{"compound": "Ti16Ge8O47Se", "space_group": "P1, no. 1", "method": "HSEsol", "volume [Å3/atom]": 19.2}